When an In atom (neighbours O at 2.06, 2.08, 2.11, 2.11 and 2.25 Å; nearest metal In at 3.20 Å; 5.09 Å from the defect) at an O vacancy (charge +1; the missing O was bonded to 3 In and 1 Ga; nearest metals Ga at 1.9 Å, In at 2.3 Å, In at 2.5 Å, In at 2.8 Å and In at 3.5 Å) in amorphous In-Ga-Zn oxide (In:Ga:Zn = 10:1:1) is calculated with r2SCAN (remark: not checked against measurements; a learned potential made the glass; this method's Ga and In couplings were 30 to 70% too small in two measured radicals; the isotropic part lacks core polarization; this form is never the stable one in HSE06), the ¹¹⁵In isotropic hyperfine coupling constant is 130 MHz, the principal hyperfine parameter Aii of ¹¹⁵In (smallest in magnitude) is 126 MHz, the principal ¹¹⁵In hyperfine coupling constant of intermediate magnitude is 127 MHz and the A_max(¹¹⁵In) (hyperfine principal value of largest magnitude) is 136 MHz.